formula  symmetry  case  method  remark  result
zincblende indium(III) phosphide  -  Si dopant on a P site, defect with full tetrahedral symmetry, q = -1  PBEsol at r2SCAN's lattice  -  mean distance from Si to 4 In neighbours (for the defect's Si, 64-site cell, one k-point) 2.533 Å
hydroxylated wurtzite ZnO(0001), with 5.6 bridging OH per nm²  -  surface Zn atom (bonded to 3 O, and to Cl of the adsorbate; 1.3 Å below the adsorbate-free surface's top heavy atom) beside the adsorbed product of the step O-H* + GaCl3 → O-GaCl2* + HCl, coverage 0.92 per nm²  r2SCAN ΔSCF on r2SCAN+rVV10 geometries  its lab check passed, but had no case like this; the slab has an unscreened polarization field; the slab's own field lowers the top's lines by roughly 0.2 eV against the substrate's; the product may have lower forms  core-level Zn 2p3/2 binding-energy shift (relative to the substrate's own line) 0.66 eV; initial-state part of the Zn 2p3/2 shift (relative to the substrate's own line) 0.59 eV
NH<sub>2</sub> adsorbed on Ir(211) already carrying 14.6 F adatoms per square nanometre  -  lateral cell area: 1.09 nm²  RPBE//rev-vdW-DF2  the same calculation in rev-vdW-DF2 missed its lab check on clean surfaces; the layer rearranges into a higher form than its reference, and a lower one may exist; the layer has a lower arrangement that the search missed  formation energy (against NH3(g) and H2(g)) 0.27 eV; change in adsorption energy from the clean surface (positive if weaker) 1.10 eV
the reaction Mo(N(CH3)2)4* → Mo(N(CH3)2)3* + N(CH3)2* on Si-terminated tetragonal MoSi2(112)  -  -  optB88-vdW//rev-vdW-DF2  this method puts whole depositions too far uphill  reaction energy (each species adsorbed separately) -2.32 eV
a shorted capacitor of wurtzite Al0.67Sc0.33N (0001) between Mo(110) electrodes  -  8 cation planes thick, ordered alloy with zigzag chains of the rarer cation, bcc Mo strained to fit the film, abrupt single-domain model, with Nb in place of the metal of the electrode's first plane at its top interface, at the top electrode  RPBE on r2SCAN+rVV10 geometries  the same calculation in r2SCAN+rVV10 missed its lab check; includes any change in the interface's bonding  change in the electron barrier on polarization switching (pointing away from the electrode minus toward it) -0.63 eV
the aqueous equilibrium [Fe(C2H4NO2)2(H2O)2]⁺ + C2H4NO2⁻ ⇌ [Fe(C2H4NO2)3] + 2 H2O  -  ligand, in any protonation state: glycinate  PBE0-D3(BJ)/SMD//B3LYP-D4 with no outer waters  the same calculation in ωB97M-V/SMD missed its lab check; the method's mean absolute error on like measurements is 10.0 log units  log10 of the binding constant at 25 °C 16.9
missing oxygen atom with 2 added hydrogen atoms near the GaN(1-100)/SiO<sub>2</sub> interface  -  in the amorphous SiO<sub>2</sub>, 0.7 Å away from interface 1  HSE06  one site in one model; the passivant doesn't stay bonded at the defect; this method missed its lab check  isotropic Ga-69 hyperfine coupling of the atom with the most spin (charge state +3) 435.8 MHz
non-crystalline In–Ga–Zn oxide with [In]:[Ga]:[Zn] = 3:1:2  -  O atom (neighbours Ga at 1.93 Å (which has 4 O), Zn at 1.98 Å (4 O), In at 2.27 Å (5 O), In at 2.31 Å (6 O); 2.77 Å from the defect) at an O vacancy (charge +2; the missing O was bonded to 2 In, 1 Ga and 1 Zn; nearest metals In at 1.9 Å, Ga at 2.0 Å, In at 2.6 Å, In at 2.9 Å and Zn at 3.2 Å)  HSE06 on r2SCAN geometries  such values missed their lab check; a learned potential made the glass; includes a lasting rearrangement of the glass  quadrupole coupling C_Q of ¹⁷O 3.22 MHz; field-gradient asymmetry η 0.19
V_O–H complex near the a-HfO<sub>2</sub>/a-SiO<sub>2</sub> interface  -  in the amorphous HfO<sub>2</sub>, 2.0 Å away from interface 1  HISS  one site in one model; a metastable level in HSE06; the passivant doesn't stay bonded at the defect; a nearby site is lower; a lower state of another sort isn't counted; includes a wider rearrangement of the stack; the same calculation in HSE06 missed its lab check  transition level above valence band of amorphous HfO2 (+3/+2) 4.68 eV
orthorhombic palladium monosilicide  Pnma  free-standing (010) slab, 0.86 nm thick,, number of atomic layers: 5, T: 300 K, transport axis: [100]  PBEsol + non-self-consistent spin-orbit coupling on rescaled r2SCAN geometries  not checked against measurements  ballistic conductance per width 5.25 G₀/nm; ballistic conductance per cross-sectional area 0.474 ×10¹⁵ S/m²; ratio to the bulk's ballistic conductance per area 0.789; ratio to the bulk's conductivity (at the same constant relaxation time) 0.376
reaction SiH3CH3* → CH3* + SiH3* on Ru/Si-terminated CsCl-type RuSi(110) precovered with 13.4 O per nm²  -  lateral cell area: 0.97 nm²  harmonic transition-state theory on r2SCAN+rVV10//rev-vdW-DF2  the same calculation in rev-vdW-DF2 missed its lab check on clean surfaces' barriers; the surface itself rearranges; the layer rearranges into a lower form than its reference; it may split as it lands; the layer has a lower arrangement that the search missed; counts from the reactant's rearranged layer; the top may be too high, as its layer is in a higher form than the reactant's; may include a further rebuilding of the surface  log10 of the forward rate constant in s⁻¹ (200 °C) -30.9; log10 of the forward rate constant in s⁻¹ (300 °C) -23.7; log10 of the forward rate constant in s⁻¹ (400 °C) -18.6
Si(OH)<sub>2</sub>F-OH + OH⁻ in water (Si-O bond cleavage)  -  associative attack at 1 molar etchant, with 3 more water molecules included explicitly  PBE0-D3(BJ)/SMD//B3LYP-D4  this method missed its lab check  Gibbs energy barrier at 25 °C (largest rise from the reactants or any minimum reached first) 52.4 kJ/mol; log10 of the Eyring rate per bond in s⁻¹ (25 °C, 1 mol/L of etchant) 3.6
Co(CH<sub>2</sub>CHCH<sub>2</sub>)(CO)<sub>3</sub>* + H* -> Co(CO)<sub>3</sub>* + CH<sub>3</sub>CHCH<sub>2</sub>* on Co (0001)  -  -  r2SCAN+rVV10//rev-vdW-DF2  the same calculation in rev-vdW-DF2 missed its lab check; a ligand is bound by another atom than usual; its magnetic state may differ from rev-vdW-DF2's  activation barrier from the separately adsorbed reactants 1.15 eV
Al substituting for Cu at the coincidence interface of Al-terminated θ-CuAl2(001) with Ta-terminated WC-type TaN(0001)  -  most favourable site, a single antisite atom per 1.08 nm², 3:15 in-plane cell ratio, misoriented by 15°, TaN strained 0.1%/-3.7%  r2SCAN  an idealized interface, with no sites tried inside the TaN  shortest Al-Cu distance from the antisite atom 2.44 Å; shortest Al-Al distance from the antisite atom 2.56 Å; Voronoi volume of the Al antisite atom 15.5 Å³
tetragonal zirconium orthosilicate  I4<sub>1</sub>/amd  O vacancy defect complexed with a La dopant on a Zr site, charge 0, spin 1/2, about Cs symmetry, nucleus: La with 7 O at 2.31 to 2.45 Å, part of the defect, 3.62 Å from the atom with the most spin  r2SCAN on HSE06 geometries  this charge is never the stable one; the isotropic part lacks core polarization  isotropic ¹³⁹La hyperfine coupling a 120 MHz; axial ¹³⁹La hyperfine coupling b (A∥ = a + 2b) 28.0 MHz
amorphous InGaZnO<sub>4</sub> quenched at 3 K/ps  -  O atom (bonded to 3 In and 1 Ga; 2.79 Å from the defect) at an O vacancy (charge 0; the missing O was bonded to 2 In and 1 Ga; nearest metals In at 1.4 Å, In at 2.3 Å, Ga at 2.4 Å, In at 3.1 Å and Zn at 3.2 Å)  r2SCAN  such values missed their lab check; a learned potential made the glass  quadrupole coupling C_Q of ¹⁷O 4.06 MHz; field-gradient asymmetry η 0.05
hexagonal tantalum mononitride  P-6m2  La dopant on a Ta site, rich limits from the elemental reference phases or the onset of spontaneous vacancy formation, neglecting secondary compound phases  RPBE on r2SCAN geometries  not checked against measurements; a structure wasn't relaxed in its final electronic state; may not be converged with the cell's size  solution energy (Ta-rich, La from bulk La) 4.44 eV; solution energy (N-rich, La from bulk La) 2.55 eV
cubic OsAl  Pm-3m  Ta dopant on an Os site  RPBE on r2SCAN geometries  not checked against measurements  solution energy (against bulk Ta and bulk Os) 0.36 eV
the reaction N2H4* + Cl* → NH2NH* + HCl* on Rh(211) precovered with 5.6 Cl per nm²  -  1.07 nm² cell  rev-vdW-DF2  this method missed its lab check on clean surfaces' barriers  activation barrier from the separately adsorbed reactants 1.55 eV; reverse activation barrier from the separately adsorbed products 0.81 eV; energy of the transition state less that on the clean surface, both relative to the gas 0.75 eV
alpha-cristobalite SiO<sub>2</sub> (101) surface carrying 4.9 × 10¹⁴ single silanols/cm²  -  band of the O-H stretch of hydrogen-bonded OH bonded to Si (2 modes per cell) at the reacting site before the step Hf-O-H* + ZnEt2 → Hf-O-ZnEt* + C2H6 (earlier: HfCl4 binds at O-H and loses Cl as HCl, then H2O replaces the grafted group's Cl with OH, releasing HCl (three times)), A<sub>cell</sub> = 1.6 nm²  r2SCAN+rVV10  such values missed their lab check in r2SCAN+rVV10  harmonic wavenumber (intensity-weighted mean) 3338 cm-1; harmonic wavenumber with D in place of H 2438 cm-1
non-crystalline In–Ga–Zn oxide with [In]:[Ga]:[Zn] = 3:1:1  -  In atom (bonded to 5 O; 3.36 Å from the defect) at interstitial H (charge -1; as a hydroxyl; nearest metals Ga at 2.4 Å, Ga at 2.4 Å, In at 3.0 Å, In at 3.0 Å and Zn at 3.3 Å)  LAK on r2SCAN geometries  such values missed their lab check, which had only other elements; a learned potential made the glass; metals trap two of the electrons, and in HSE06 such forms are almost never as stable as charge +1; includes a lasting rearrangement of the glass  quadrupole coupling C_Q of ¹¹⁵In 122 MHz
amorphous In-Ga mixed oxide with a molar In-to-Ga ratio of 1:5  -  O atom (bonded to 1 In and 2 Ga; 2.69 Å from the defect) at an O vacancy holding one H (charge +1; as H on metal; the missing O was bonded to 3 Ga; nearest metals Ga at 1.9 Å, Ga at 2.2 Å, Ga at 2.5 Å, Ga at 3.4 Å and Ga at 3.4 Å)  r2SCAN  not checked against measurements; a learned potential made the glass; includes a lasting rearrangement of the glass; without the cell's charged background, about 0.2 eV higher per unit of positive charge; with the core hole its sign may differ  initial-state O 1s binding-energy shift (relative to its element's mean in the defect-free film) -0.19 eV; initial-state O 1s binding-energy shift (relative to the same atom without the defect) 0.40 eV
amorphous HfO2 with 6.7 OH per nm²  -  band of the antisymmetric Hf-O stretch of O bonded to two Hf (mixed with the antisymmetric Hf-O stretch of OH bonded to two Hf; one mode per cell) at the reacting site after the step O-H* + O-HfCl3* → (O)2HfCl2* + HCl (earlier: HfCl4 binds at O-H and loses Cl as HCl), 1.2 nm² cell  PBEsol  one small patch, and a learned potential made the glass; the product may have lower forms  mean length of the stretching bonds 1.952 Å
diamond cubic silicon  Fd-3m  F interstitial defect complexed with substitutional Se, charge 0, spin 1/2, about Cs symmetry, nucleus: Se with 3 Si at 2.41 to 2.42 Å and 1 F at 2.50 Å, part of the defect, 2.42 Å from the atom with the most spin  r2SCAN on HSE06 geometries  probably depends on the cell's size; sensitive to the k-mesh; the isotropic part lacks core polarization; in a test radical the isotropic part was over 25% off the all-electron value  isotropic ⁷⁷Se hyperfine coupling a 513 MHz; axial ⁷⁷Se hyperfine coupling b (A∥ = a + 2b) 22.9 MHz